Crystal & Case & Method & Remark & Result \\
\hline
asymmetric 33.6° grain boundary (-2 -13 5)/(-3 -3 2) (Σ33) in CsCl-type OsAl & - & PBEsol & not checked against measurements & grain boundary formation energy 1.57 J m⁻² \\
low-density amorphous InGaZnO4 (4.75 g/cm³) & H atom (neighbours Zn at 1.65 Å (which has 3 O), In at 2.08 Å (5 O); nearest O at 2.48 and 2.62 Å) at interstitial H (charge 0; as H on metal; nearest metals Zn at 1.6 Å, In at 2.1 Å, Zn at 3.2 Å, In at 3.5 Å and Ga at 3.6 Å) & r2SCAN & a learned potential made the glass; the structure isn't a minimum in HSE06; this form is never the stable one in HSE06 & ¹H isotropic hyperfine coupling constant 570 MHz; ¹H hyperfine interaction along the principal axis of weakest coupling 568 MHz; middle eigenvalue of the ¹H hyperfine matrix (ordered by magnitude) 571 MHz; largest-magnitude eigenvalue of the ¹H hyperfine matrix 572 MHz \\
the gas-phase reaction Pd(dmap)2 + H2O → Pd(OH)(dmap) + Hdmap & dmap: 1-dimethylamino-2-propoxo & r²SCAN-D4//PBE0-D3(BJ) & not checked against measurements & ΔH(298 K) of reaction 174.4 kJ/mol \\
Si(111), Cl-capped at every top Si atom, with F in place of 0.9 Cl per nm² & surface area of 1.15 nm² per cell & r²SCAN+rVV10 & - & mean Bader charge of added F bonded to 1 Si -0.87 e; mean F-Si bond length for added F bonded to 1 Si 1.604 Å \\